Within DFT-PBEsol, Mg3Au2In3Ge in Cm, #8 is found to have an E_form of -0.25 eV/atom.